Simulation summary

Within PBE0-D3(BJ)/SMD//B3LYP-D4 with no outer waters, the aqueous-phase conversion of [Bi(H2O)8]³⁺ to [Bi(C2H8NO)(OH)(H2O)5]³⁺ by uptake of neutral C2H7NO and loss of 2 H2O (ligand, in any protonation state: ethanolamine) (remark: the same calculation in ωB97M-V/SMD missed its lab check; the method's mean absolute error on like measurements is 8.8 log units) is found to have a base-10 logarithm of the binding constant K at 25 °C of 7.8.

[Zn(H2O)6]²⁺ + CO3²⁻ = [Zn(HCO3)(OH)(H2O)3] + 2 H2O (aqueous) (ligand, in any protonation state: carbonate) was studied in DLPNO-CCSD(T)/CBS//B3LYP-D4 plus ωB97M-V/SMD solvation with no outer waters (remark: the same calculation in ωB97M-V/SMD missed its lab check; the method's mean absolute error on like measurements is 9.5 log units), where its base-10 logarithm of the binding constant K at 25 °C equals 17.9.

the aqueous equilibrium [Sn(H2O)5]²⁺ + C2H4O7P2⁴⁻ ⇌ [Sn(C2H4O7P2)(H2O)2]²⁻ + 3 H2O (ligand, in any protonation state: 1-hydroxyethane-1,1-diphosphonate) was studied in r2SCAN-D4/SMD//B3LYP-D4 with 12 explicit outer waters (remark: the same calculation in ωB97M-V/SMD missed its lab check; the method's mean absolute error on like measurements is 1.9 log units), where its base-10 logarithm of the binding constant K at 25 °C equals 19.7.

Within PBE0-D3(BJ)/SMD//B3LYP-D4 with 12 explicit outer waters, the aqueous-phase conversion of [Sc(H2O)7]³⁺ to [Sc(HPO4)(H2O)5]⁺ by uptake of HPO4²⁻ and loss of 2 H2O (ligand, in any protonation state: phosphate) (remark: the same calculation in ωB97M-V/SMD missed its lab check; the method's mean absolute error on like measurements is 2.2 log units) is found to have a base-10 logarithm of the binding constant K at 25 °C of 9.4.

Within r2SCAN-D4/SMD//B3LYP-D4 with no outer waters, aqueous complex formation ([Ni(H2O)6]^2+ + H2PO4^- = [Ni(H2PO4)(H2O)5]^+ + H2O) (ligand, in any protonation state: phosphate) (remark: the same calculation in ωB97M-V/SMD missed its lab check; the method's mean absolute error on like measurements is 8.8 log units) is found to have a base-10 logarithm of the binding constant K at 25 °C of 6.7.

Within PBE0-D3(BJ)/SMD//B3LYP-D4 with no outer waters, aqueous complex formation ([Ni(H2O)6]^2+ + CN^- = [Ni(CN)(H2O)5]^+ + H2O) (ligand, in any protonation state: cyanide) (remark: the same calculation in ωB97M-V/SMD missed its lab check; the method's mean absolute error on like measurements is 8.8 log units) is found to have a base-10 logarithm of the binding constant K at 25 °C of 13.5.

the ligand exchange [Al(C5H7O2)(H2O)4]²⁺ + C5H7O2⁻ ⇄ [Al(C5H7O2)2(H2O)2]⁺ + 2 H2O in aqueous medium (ligand, in any protonation state: acetylacetonate) was studied in LC-ωPBE-D3(BJ)/SMD//B3LYP-D4 with no outer waters (remark: the same calculation in ωB97M-V/SMD missed its lab check; the method's mean absolute error on like measurements is 8.8 log units), where its base-10 logarithm of the binding constant K at 25 °C equals 21.4.

Within ωB97M-V/SMD//B3LYP-D4 with 12 explicit outer waters, the aqueous equilibrium [Ni(H2O)6]²⁺ + C2H4NO2⁻ ⇌ [Ni(C2H4NO2)(H2O)4]⁺ + 2 H2O (ligand, in any protonation state: acetohydroxamate) (remark: this method missed its lab check; the method's mean absolute error on like measurements is 1.8 log units) is found to have a base-10 logarithm of the binding constant K at 25 °C of 9.2 and a Δ_rG° at 25 °C of -52.5 kJ mol⁻¹.

the aqueous equilibrium [Ru(H2O)6]³⁺ + C10H12N2O8⁴⁻ ⇌ [Ru(C10H12N2O8)(H2O)]⁻ + 5 H2O (ligand, in any protonation state: ethylenediaminetetraacetate) was studied in PBE0-D3(BJ)/SMD//B3LYP-D4 with 12 explicit outer waters (remark: the same calculation in ωB97M-V/SMD missed its lab check; the method's mean absolute error on like measurements is 2.2 log units; a structure keeps a stray imaginary mode), where its base-10 logarithm of the binding constant K at 25 °C equals 47.4.

Within PBE0-D3(BJ)/SMD//B3LYP-D4 with no outer waters, the complexation equilibrium [Mg(H2O)6]²⁺ + F⁻ ⇌ [MgF(H2O)5]⁺ + H2O in water (remark: the same calculation in ωB97M-V/SMD missed its lab check; the method's mean absolute error on like measurements is 8.8 log units) is found to have a base-10 logarithm of the binding constant K at 25 °C of 13.7.

Within PBE0-D3(BJ)/SMD//B3LYP-D4 with 12 explicit outer waters, the aqueous equilibrium [HfF6]²⁻ + F⁻ ⇌ [HfF7]³⁻ (remark: the same calculation in ωB97M-V/SMD missed its lab check; the method's mean absolute error on like measurements is 2.2 log units) is found to have a base-10 logarithm of the binding constant K at 25 °C of -5.4.

the aqueous complexation of the [Cu(H2O)4]⁺ cation by the C5H8NO2⁻ anion to produce [Cu(C5H8NO2)(H2O)] + 3 H2O (ligand, in any protonation state: L-prolinate) was studied in DLPNO-CCSD(T)/CBS//B3LYP-D4 plus ωB97M-V/SMD solvation with no outer waters (remark: the same calculation in ωB97M-V/SMD missed its lab check; the method's mean absolute error on like measurements is 9.5 log units), where its base-10 logarithm of the binding constant K at 25 °C equals 14.6.